Computed values

low-density amorphous InGaZnO4 (5.53 g/cm³), Ga atom (bonded to 4 O; 3.18 Å from the defect) at interstitial H (charge -1; as H on metal; nearest metals Zn at 1.6 Å, Zn at 2.0 Å, Zn at 2.6 Å, Ga at 3.1 Å and Ga at 3.2 Å)
functional: LAK on r2SCAN geometries
remark: such values missed their lab check; a learned potential made the glass; usually not the lowest form at this charge
⁷¹Ga C_Q: 18.5 MHz